First-principles data

[vdW-DF3-opt1] Pt2Cu, (001)-oriented film, about 11 Å thick, with Pd for the outermost Pt: work function Φ = 5.42 eV
[mBEEF] RhPt5Pd4 (110) in P4/mmm, no. 123, 7.8 Å film: work function Φ = 5.39 eV
[r2SCAN+D4] ordered Ba0.5Ca0.5Au (110) in P4/mmm, no. 123, 5.3 Å film: work function Φ = 2.37 eV
[DFT (r2SCAN)] YFe4Sn6 (001) in I-42m, no. 121, 14.1 Å film: work function Φ = 4.54 eV
[hybrid DFT (HSE06)] Ti2CoCu in Fm-3m, (110) surface, 6.3 Å film: work function Φ = 4.11 eV
[DFT (r2SCAN)] SrMg4Ag2 in P42/mnm, (001) surface, 11.4 Å film: work function Φ = 3.54 eV
[DFT (r2SCAN)] Y3Pt2AgIn3 (10-10) in P-62m, no. 189, 20.0 Å film: work function Φ = 3.46 eV
[DFT (r2SCAN)] manganese aluminum (MnAl) in Pm-3m, no. 221, (110) surface plane, 14.4 Å film: work function Φ = 4.42 eV
[DFT (r2SCAN)] YMnPdSi2, (100)-oriented film, about 8 Å thick, with Fe for the outermost Mn (remark: doubtful): work function Φ = 4.23 eV
[DFT-PBEsol] Pd3Cu7 (100) in C2/m, no. 12, 12.9 Å film: work function Φ = 4.58 eV
[hybrid DFT (HSE06)] Mg2ScSn3, (100)-oriented film, about 9 Å thick ({110} on the underlying tetragonal axes): work function Φ = 3.90 eV
[hybrid DFT (HSE06)] PdSn (11-20) in P6_3/mmc, no. 194, 8.1 Å film: work function Φ = 4.38 eV
[DFT-PBEsol] Ti2As, (001)-oriented film, about 14 Å thick, with Nb for the outermost Ti: work function Φ = 3.55 eV
[BLYP] Hf5In3 in P4/mmm, (110) surface, 6.5 Å film: work function Φ = 3.20 eV
[hybrid DFT (HSE06)] TiNi4Al5 (110) in P4/mmm, no. 123, 8.1 Å film: work function Φ = 4.64 eV
[r2SCAN+rVV10] Ti4NiGaN2 (11-20) in P-6m2, no. 187, 4.4 Å film: work function Φ = 3.63 eV